DFT results

| Formula | Space group | Functional | Magnetic moment per atom [μ_B/atom] |
|---|---|---|---|
| monoclinic Cu16Zn8Sn7GeS32 | Cm, no. 8 | r²SCANh | 0.00 |